DFT results

When rock-salt SnP [Fm-3m] is calculated with GGA-PBEsol (remark: not checked against measurements), the product of bulk resistivity and electron mean free path, ρ₀λ, for constant mean free path is 8.90 ×10⁻¹⁶ Ω m².

When the reaction O-[C3H9Si]* + HfCp(OMe)3 → O-Hf(C5H5)(OMe)2* + [C3H9Si]OMe (HfCp(OMe)3 = (cyclopentadienyl)trimethoxohafnium) at a full inhibitor layer of (dimethylamino)trimethylsilane (bound by SiMe3(NMe2) + H* → SiC3H9* + C2H7N; 2.8 per nm²) on amorphous SiO2 surface with an OH density of 4.1 nm⁻² (1.45 nm² surface unit cell, gas-phase pressure of 10 Pa) is calculated with transition-state theory on r2SCAN+rVV10 (remark: not checked against measurements; one patch of a glass that a learned potential made; the slab has a lower form; with estimated vibrations), the log10 of the net rate per site in s⁻¹ at 150 °C, for this reaction in the absence of competing ones is -17.4, the log10 of the net rate per site in s⁻¹ at 250 °C, for this reaction in the absence of competing ones is -15.5 and the log10 of the net rate per site in s⁻¹ at 350 °C, for this reaction in the absence of competing ones is -14.1.

We ran HSE06 on r2SCAN geometries on a Zn atom (bonded to 4 O; 3.12 Å from the defect) at an O vacancy holding one H (charge +1; as H on metal; the missing O was bonded to 2 In and 2 Zn; nearest metals In at 2.1 Å, Zn at 2.2 Å, In at 2.5 Å, Zn at 2.7 Å and Zn at 2.7 Å) in amorphous In-Zn-O with In:Zn = 1:3 (remark: such values missed their lab check; a learned potential made the glass; the sign means little, as η is near 1) and found that its QCC C_Q for Zn-67 is 19.6 MHz.

When a surface O atom (bonded to 2 Al, and to Hf of the adsorbate; level with the adsorbate-free surface's top heavy atom; one of 3 alike) beside the adsorbed product of the step O-H* + (O)2HfCl2* → (O)3HfCl* + HCl (earlier: HfCl4 binds at O-H and loses Cl as HCl, then the grafted group loses Cl as HCl to another O-H) on hydroxylated α-Al2O3(0001) surface with 15.3 bridging OH groups per nm² (adsorption density 0.73 nm⁻²) is calculated with r2SCAN+rVV10 (remark: the product may have lower forms), the min. O-Al bond distance is 1.82 angstrom, the longest O–Al bond length is 1.92 angstrom and the r(O_surf–Hf_ads) is 1.91 angstrom.

We ran r2SCAN+rVV10 on free-standing rs-MgO(100) (bulk space group Fm-3m, thickness of 8 cation layers) (2×2 cell, with 1 × (O replaced by 2 Cl) on each face per 35 Å² cell) (remark: not checked against measurements; the k-mesh can miss a band edge) and found that its electron affinity (EA) based on the bulk conduction band edge, averaged over the top and bottom surfaces is 2.87 eV.

When the gas-phase dissociative electron attachment e⁻ + BMe2(OEt) → BMe(OEt) + CH3⁻ is calculated with B2GP-PLYP-D3(BJ)//ωB97X-D3(BJ) (remark: not checked against measurements), the thermodynamic threshold (T = 0 K) is 4.31 eV.

When an O atom (bonded to 2 In and 2 Ga; 3.18 Å from the defect) at an O vacancy (charge +2; the missing O was bonded to 3 Ga; nearest metals Ga at 1.7 Å, Ga at 2.1 Å, Ga at 2.2 Å, Ga at 2.4 Å and Ga at 3.2 Å) in amorphous In-Ga-O with In:Ga = 1:5 is calculated with r²SCAN (remark: not checked against measurements; a learned potential made the glass; without the cell's charged background, about 0.2 eV higher per unit of positive charge; with the core hole its sign may differ), the initial-state O 1s binding energy relative to the average for oxygen in the defect-free film is 0.27 eV and the initial-state O 1s core-level shift (CLS) from the same atom's binding energy in the pristine structure is 0.18 eV.

We ran PBEsol on r2SCAN geometries on the extrinsic (extra-plane) stacking fault on (0001) in hexagonal yttrium [P63/mmc] (remark: not checked against measurements) and found that its fault energy per unit area is 102 mJ/m².

When the dissociative attachment of a free electron to RhF3 (gas phase, products RhF2⁻ and F) is calculated with B2GP-PLYP-D3(BJ)//ωB97X-D3(BJ) (remark: not checked against measurements), the thermodynamic threshold (T = 0 K) is -0.17 eV.

We ran HSE on interstitial H near the interface of amorphous SiO2 on amorphous InGaZnO4 (model 2) (3.5 Å into the amorphous InGaZnO4 from interface 2, bonded to 1 O at charge +1, bonded to 1 Ga + 1 In at charge -1) (remark: one site in one model; a charge may be bound only by the small cell; this method missed its lab check) and found that its isotropic O-17 hyperfine coupling constant of the atom with the largest spin density, charge state 0 is -51.1 MHz.

When the initial uptake of Mo(CO)6 after the inhibitor bis(dimethylamino)dimethylsilane (100 Pa; a full layer wherever it stays) on bare Mo(110) versus amorphous Si3N4 with 4.3 NH2 and 4.3 NH per nm² (precursor at 10 Pa) is calculated with transition-state theory on rev-vdW-DF2//r2SCAN+rVV10 (no better than guessing on published processes) (remark: this method missed its lab check on sticking probabilities; first steps on ideal surfaces, not a film's selectivity; one patch of a glass that a learned potential made; the slab has a lower form; this approach missed its lab check on selectivity; uptake on Mo(110) is rough), the log10 uptake rate on Mo(110) minus log10 uptake rate on Si3N4 at 150 °C is 0.9, the log10 uptake rate on Mo(110) minus log10 uptake rate on Si3N4 at 250 °C is 0.5 and the log10 uptake rate on Mo(110) minus log10 uptake rate on Si3N4 at 350 °C is 0.2.

When AlMe2Cl adsorbed on Si0.5Ge0.5(100), with OH on each dimer's Si and H on its Ge, on alternate sides of the row (coverage 0.82 per nm², intact) is calculated with r2SCAN+rVV10 (remark: one random arrangement of the alloy), the shortest Al-O bond length between adsorbate and surface is 1.92 angstrom, the minimum H-bond length, surface O-H···Cl (H···acceptor distance) is 2.47 angstrom, the largest change in d(Al–Cl) from the free to the adsorbed molecule is 0.075 angstrom and the largest change in d(Al–C) from the free to the adsorbed molecule is 0.031 angstrom.

When the NH adsorbate layer on the mixed Mo–N termination of β-Mo2N(001) (supercell area of 1.08 nm²) is calculated with RPBE//rev-vdW-DF2 (remark: not checked against measurements; at best metastable in rev-vdW-DF2), the adlayer formation energy per adsorbate at 14.8/nm², with gaseous NH3 and H2 as reference states is 0.93 eV.

When a single Ge adatom on monolayer MoS2 is calculated with r2SCAN+rVV10 (remark: functionals disagree on its spin), the shortest distance to an S atom at the transition state of the lowest-barrier hop is 2.45 angstrom, the adatom z coordinate at the saddle point of the easiest hop, with the clean surface's topmost atom at z = 0 is 1.95 angstrom, the atoms-in-molecules (AIM) charge at the saddle point of the minimum-barrier hop is 0.52 e and the magnitude of the adatom's Hirshfeld spin moment at the transition state of the lowest-barrier hop is 0.87 μ_B.

We ran B3LYP-D4/C-PCM on the aqueous cleavage of the Zn-O bond of Zn(OH)(H2O)2-OZn(OH)(H2O)2 (a cluster model of an oxide of In, Ga, Zn or Sn, such as IGZO or ITO) by HF2⁻ with NH4⁺ (1 M pre-complexed etchant, +3 explicit H2O, new metal-ligand bond forms first) (remark: this method missed its lab check; the metal has fewer neighbors than in many solids, so may react far more easily than its film; the metal may hold too few waters; ωB97M-V's barriers on metals are below measured ones; forms with a further bridge, which can be much lower, were left out) and found that its Gibbs energy change at 25 °C on going from the structure at the foot of the ωB97M-V barrier to the one at its top is 44.2 kJ mol⁻¹.

We ran scalar-relativistic r2SCAN on an isolated system of one neutral titanium atom and one neutral thallium atom (lowest electronic state found, relative to the separated-atom limit) (remark: not checked against measurements; r2SCAN's free Ti atom has a configuration that isn't the lowest in CCSD(T); lacks spin-orbit coupling, which matters here) and found that its interaction potential at an internuclear distance of 1 Å is 180.8 eV, its interaction potential at an internuclear distance of 1.1 Å is 119.3 eV, its interaction potential at an internuclear distance of 1.2 Å is 79.86 eV, its interaction potential at an internuclear distance of 1.3 Å is 53.86 eV, its interaction potential at an internuclear distance of 1.4 Å is 36.49 eV and its interaction potential at an internuclear distance of 1.5 Å is 24.77 eV.

We ran PBEsol on r2SCAN+rVV10 geometries on Zr-doped SrTiO3 perovskite (1 Zr replacing Ti per 4 f.u.) (P4 phase in a (001) film epitaxially constrained to the LaNiO3 lattice, referred to pseudocubic axes a ≤ b) (remark: not checked against measurements; for one orientation of the dopants) and found that its average a-axis dynamical effective charge of strontium is 2.46 e, its average Z*_bb(Sr) is 2.46 e, its Born effective charge along c averaged over all Sr ions is 2.69 e, its average a-axis dynamical effective charge of zirconium is 6.52 e, its average Z*_bb(Zr) is 6.52 e and its Born effective charge along c averaged over all Zr ions is 6.01 e.

When a free-standing 1.28 nm thick (0001) film of WC [P-6m2] (9 atomic layers, both faces W-terminated) is calculated with PBEsol on rescaled r2SCAN geometries (remark: this method missed its lab check on elements' work functions), the Φ is 5.01 eV.

When an O atom (bonded to 1 Ga and 2 Zn; 2.56 Å from the defect) at an O vacancy (charge +2; the missing O was bonded to 1 Ga and 2 Zn; nearest metals Zn at 2.2 Å, Ga at 2.3 Å, Zn at 2.5 Å, Zn at 3.1 Å and Ga at 3.7 Å) in InGaZnO4 in a low-density amorphous state at 5.53 g/cm³ is calculated with r²SCAN (remark: such values missed their lab check; a learned potential made the glass), the ¹⁷O quadrupolar coupling constant C_Q is 4.56 MHz and the electric field gradient asymmetry parameter is 0.80.

When the decomposition of chemisorbed or physisorbed AlF2I to surface-bound AlF2 and I on Al/Ni-terminated NiAl(110) is calculated with rev-vdW-DF2, the Al–I distance in the transition state, breaking bond is 4.02 angstrom, the ν_imag of the transition state (magnitude, slab frozen) is 20 cm⁻¹, the net Bader charge of the adsorbate at the transition state is -0.29 e and the ZPE correction to the forward barrier is -0.01 eV.

We ran r2SCAN+rVV10 on V_O near the interface of orthorhombic Hf0.5Zr0.5O2 with its (100) face on amorphous SiO2 (1.8 Å into the orthorhombic Hf0.5Zr0.5O2 from interface 1, total charge 0, reaction: the O vacancy + H2 → 2 H on its cations) (remark: one path at one site in one model; not checked against measurements) and found that its initial-state energy on the reaction path, measured from the bare neutral site and isolated H2 is -0.04 eV, its transition-state energy relative to the isolated neutral site and gas-phase H2 is 0.35 eV and its final-state energy relative to the isolated neutral site and gas-phase H2 is -1.18 eV.

When an O vacancy in amorphous In-Ga-Zn oxide (In:Ga:Zn = 1:1:4) is calculated with DD-PBE0 (remark: a learned potential made the glass; not checked against measurements), the sample-to-sample standard deviation of the long-range migration barrier out of the deepest site, charge state +2 is 0.14 eV.

When Y-Ta co-doped m-HfO2 (P21/c), 6.25 cat% Y and 6.25 cat% Ta (epitaxially strained to the (001) plane of the polar phase at 0% biaxial strain, in its own lowest-energy orientation, single Hf28Y2Ta2O64 SQS) is calculated with r2SCAN+rVV10, the average QTAIM atomic charge of Y is 2.23 e, the average QTAIM atomic charge of Hf is 2.72 e, the average QTAIM atomic charge of Ta is 3.04 e and the average QTAIM atomic charge of O is -1.36 e.

We ran r²SCAN on an In atom (bonded to 5 O; 2.78 Å from the defect) at interstitial H (charge +1; as a hydroxyl; nearest metals Ga at 2.5 Å, In at 2.5 Å, In at 2.6 Å, Ga at 2.7 Å and In at 2.8 Å) in amorphous In-Ga-Zn oxide (In:Ga:Zn = 4:2:3) (remark: such values missed their lab check, which had only other elements; a learned potential made the glass) and found that its indium-115 quadrupolar coupling C_Q is 188 MHz and its electric field gradient asymmetry parameter is 0.83.